Computed values

Within SG4, BaCaSe2 (space group P63/mmc, No. 194) is found to have a formation energy of -1.96 eV per atom.
Within GGA-PBEsol, CaPbGa2O5 (space group Cm, No. 8) is found to have a formation energy of -1.95 eV per atom.
Zr2PtS2Se4 (space group P3m1, No. 156) was studied in HSE06 hybrid DFT (remark: doubtful: it includes the strain energy of another functional's geometry), where its formation energy equals -1.19 eV per atom.
TiNiPt3 (space group Cm, No. 8) was studied in r2SCAN meta-GGA, where its formation energy equals -0.60 eV per atom.
Within GGA-PBEsol, CuIn2 (space group Fm-3m, No. 225) is found to have a formation energy of -0.03 eV per atom.
TaNbMo6 (space group P4/mmm) was studied in PET-OMat-S (machine-learned potential), where its formation energy equals -0.09 eV per atom.
KRbS (space group P42/mmc, No. 131) was studied in HSE06 hybrid DFT, where its formation energy equals -1.09 eV per atom.
Ba2Fe2Rh2BiAs3 (space group C2) was studied in MACE-MPA-0 (machine-learned potential) (remark: doubtful: it relaxed to a cell whose proportions differ from the given one's by over 8%), where its formation energy equals -0.53 eV per atom.